- W2MoReS8 (space group P3m1, trigonal), uniaxial ε_[11-20] = +2.4%, ε⊥ = 0: PBE+D3(BJ) calculated Eg 0.00 eV
- Ru3Si (space group Fm-3m, cubic): revPBE calculated Eg 0.00 eV
- TiTaS4 (space group P-3m1, trigonal): rev-vdW-DF2 calculated Eg 0.00 eV
- WMo3S8 (space group P-6m2), -1% biaxial strain in the (0001) plane: HSE06@PBE calculated Eg 1.27 eV
- RuCo3Si8 (space group R-3m, rhombohedral): r2SCAN meta-GGA calculated Eg 0.00 eV
- wurtzite BN, ε_biax = +1.6% in the (11-20) plane: GW (G0W0 from PBE) calculated Eg 6.65 eV; vs expt.: unstrained BN (hexagonal, P63/mmc): band gap = 6.0 eV (direct)
- Pt2TlS3 (space group P-3m1, trigonal): HSE06@PBE calculated Eg 1.70 eV
- LaYO3 (space group P-3m1), +0.5% biaxial strain in the (10-10) plane: HSE06@PBE calculated Eg 5.75 eV
- hexagonal Rb3Sb, uniaxial [1-100] strain of -3%: PBE0@PBE calculated Eg 1.26 eV; vs expt.: unstrained Rb3Sb (β, Fm-3m): band gap = 1.0 eV
- Mo2ZrN3 (space group P-6m2, hexagonal): GGA-PBE calculated Eg 0.00 eV
- Mg2HgZnO4 (space group P4/mmm, tetragonal): revTPSS calculated Eg 0.00 eV
- BaSrTi2O6 (space group I4mm, tetragonal), ε_biax = -1.2% in the (001) plane: GGA-PBE calculated Eg 1.82 eV; vs expt.: Ba0.5Sr0.5TiO3 (alloy, Pm-3m): optical gap = 3.2 eV (film, spin-coated at 8000 rpm on Si, annealed at 850 C, Tauc plot from reflectance)